First-principles data

We ran HSEsol on hexagonal AlB6Nb2 (P6/mmm, #191) (on the lattice of MgNb2B6) and found that its computed band gap is 0.00 eV.
When tetragonal Au6CdPd (I4/mmm, #139) (at 6 GPa) is calculated with WC, the computed band gap is 0.00 eV.
We ran DFT (PBEsol) on rhombohedral CdO2Sr (R-3m, #166) and found that its volume is 14.6 Å³/atom.
When rhombohedral Ag3AuSe2 (R32, #155) is calculated with DFT (PBEsol), the hole mass (harmonic mean over directions) is 0.700 m_e, the elastic constant C11 is 85.42 GPa, the elastic constant C12 is 69.68 GPa, the elastic constant C13 is 27.46 GPa and the elastic constant C33 is 75.61 GPa.